Computed values

formula & symmetry & system & method & result \\
\hline
zincblende gallium(III) phosphide & - & $\mathrm{N_{P}}$–$\mathrm{V_{P}}$ complex, C1-symmetric defect with net charge +1 & PBEsol at r²SCAN's lattice & shortest N–Ga bond length at the defect (64-site supercell, single k-point) 1.956 angstrom \\
MgO (magnesia) & Fm$\bar{3}$m & $\mathrm{Ga_{Mg}}$–$\mathrm{N_{O}}$ complex, q = 0, C_4v & RPBE at r²SCAN's lattice & nitrogen–gallium bond distance in the defect center 1.921 angstrom \\